DFT results

silicon (Fd-3m, No. 227), Re on Si's site at the perfect 60° dislocation, Burgers vector 1/2⟨110⟩, line along ⟨110⟩, glide plane (111), core structure: glide set, with a 5/7 ring and its core atoms paired along the line, one defect per 15.4 Å of line
functional: r2SCAN
remark: this method missed its lab check; the clean dislocation would itself be charged
binding energy to the dislocation in charge state -1 (positive = attractive): 0.91 eV

hydroxylated wz-ZnO(0001) (5.6 μ-OH nm⁻²), C atom (in C4H9O; bonded to 3 H and C; one of 3 alike) of the adsorbed product of the step OH* + tBuOH → OtBu* + H2O, adsorbate coverage of 0.92 per nm²
functional: r²SCAN ΔSCF on r²SCAN+rVV10 geometries
remark: the slab has an unscreened polarization field; the slab's own field lowers the top's lines by roughly 0.2 eV against the substrate's; the product may have lower forms
C 1s BE (vs. E<sub>vac</sub> of the adsorbate-free surface, one-point calibration to experiment): 288.43 eV

As dangling bond (backed by three Ga) with added OH near the interface of HfO2 on GaAs(110), in GaAs, 1.1 Å from interface 2 (lower (110) face of GaAs, against HfO<sub>2</sub>)
functional: HISS
remark: one site in one model; one charge is only metastable; a lower structure may be missing; the passivant also bonds to other atoms; the passivant doesn't stay bonded at the defect; the defect moves or rebonds away from this site; its depth differs with its charge; the same calculation in HSE06 missed its lab check
E<sub>t</sub> − E<sub>v</sub> (0/-1), GaAs: -0.30 eV

fluorinated α-Al<sub>2</sub>O<sub>3</sub>(0001) with 10.2×10¹⁴ F/cm², reaction Al* + 3 F* + DME(g) → Al vacancy + AlF3(DME)(g) (DME = 1,2-dimethoxyethane) at a top Al atom (originally bonded to 3 F and 3 O), rebuilt surface structure, A<sub>cell</sub> = 1.37 nm²
functional: r²SCAN+rVV10
remark: not checked against measurements; the surface has many rebuilt forms, and lower ones may exist
energy change of the overall reaction per etched atom: 3.03 eV

hydroxylated m-HfO<sub>2</sub>(-111) surface (OH coverage: 2.3 nm⁻² terminal, 2.3 nm⁻² bridging), band of the bend of OH bonded to two Hf (the higher in wavenumber of 2 such; one mode per cell) at the reacting site before the step O-H* + AlEt3 → O-AlEt2* + C2H6, slab model with a cell area of 1.3 nm²
functional: PBEsol
remark: not checked against measurements
integrated IR absorption intensity per cell, polarised along the surface normal: 0.0 km/mol

amorphous In-Ga oxide (In:Ga = 1:2), In atom (bonded to 5 O and 1 H; to 6 O without the defect; 1.92 Å from the defect) at an O vacancy holding two H (charge 0; as two H on metals; the missing O was bonded to 1 In and 2 Ga; nearest metals Ga at 2.0 Å, Ga at 2.2 Å, In at 2.3 Å, Ga at 2.8 Å and Ga at 3.5 Å)
functional: LAK on r²SCAN geometries
remark: such values missed their lab check, which had only other elements; a learned potential made the glass; the sign means little, as η is near 1
C_Q (e²qQ/h) of ¹¹⁵In: -179 MHz

alpha-gallium nitride, nearest-neighbor Li<sub>Ga</sub>–Li<sub>i</sub> pair, q = 0, S = 1/2, approximate Cs symmetry
functional: DD-PBE0 on HSE06 geometries
integrated spin density summed over all Ga sites: -0.02 electrons
integrated spin density summed over all Li sites: 0.03 electrons
integrated spin density summed over all N sites: 0.99 electrons

third intermediate in the aqueous cleavage of the Si-O bond of SiF3-OTi(OH)3 (a cluster model of a silicate of Ti) by water (helped by H3PO4), 3 further explicit waters, etchant at 1 mol/L, associative path; at this point: adduct
functional: ωB97M-V/SMD//B3LYP-D4
Wiberg bond order between the central Si and the leaving O: 0.56
IAO charge on the central Si atom: 1.94 e
leaving-oxygen IAO charge: -0.75 e